{"formula": "AuLaSe2", "sg": "No. 12", "case": "at the lattice parameters of LaAuS2", "xc": "DFT-r2SCAN", "remark": "without LO-TO splitting", "ω_max(Γ) [1/cm]": 289}
{"formula": "Zr3NbC4", "sg": "Cmmm", "xc": "DFT-r2SCAN", "dimensionless electron–phonon coupling λel-ph": 0.469, "conduction-electron mean free path at 300 K [nm]": 7.708}